Calculated properties

bcc W Σ5 (210)[001] symmetrical tilt grain boundary containing N, solute in interstitial positions, 1.11 per nm² of boundary area / PBEsol + Landauer transport (remark: the same calculation in r2SCAN missed its lab check on pure metals' clean boundaries; the functionals differ widely on the added resistance; may not be converged) / specific resistance added to the clean boundary's: -0.040 fΩ m² / specific resistance: 1.29 fΩ m² / mean electron reflection probability: 54.7 % / Landauer conductance per area: 0.4233 ×10¹⁵ S/m²